First-principles data

Task: estimate the DFT (r2SCAN) result for the neutral boron vacancy in α-B2O3 (B-rich).
Answer: unrelaxed formation energy E_f 11.33 eV and change in net magnetic moment 1 Bohr magnetons

Q: What does DFT (r2SCAN) give for the neutral lanthanum vacancy in CuLaOSe in #129 (La-rich)?
A: The unrelaxed formation energy E_f is 10.56 eV.

Q: What does r2SCAN+rVV10 give for the neutral molybdenum vacancy in Mo6YTe8 in #148 (Mo-rich)?
A: The unrelaxed formation energy E_f is 2.16 eV and the change in net magnetic moment is 0.0 Bohr magnetons.

Task: estimate the r2SCAN+rVV10 result for the neutral selenium vacancy in β-InSe (Se-rich).
Answer: unrelaxed formation energy E_f 3.06 eV and change in net magnetic moment 0.0 Bohr magnetons